[optB86b-vdW on r2SCAN geometries] HfC in Fm-3m, dissolved Au, rich limits set by the pure elements or spontaneous vacancies, ignoring other compounds (remark: the same calculation in r2SCAN missed its lab check): Q (V_C mechanism, equilibrium, Hf-rich, from the most stable site) = 3.74 eV, equilibrium activation energy for diffusion by the C vacancy mechanism, relative to its most stable site (C-rich limit) = 5.16 eV
[PBEsol on r2SCAN geometries] ZrC in Fm-3m, dissolved Ge, rich limits set by the pure elements or spontaneous vacancies, ignoring other compounds (remark: the same calculation in r2SCAN missed its lab check): Q (V_C mechanism, equilibrium, Zr-rich, from the most stable site) = 2.85 eV, equilibrium activation energy for diffusion by the C vacancy mechanism, relative to its most stable site (C-rich limit) = 3.82 eV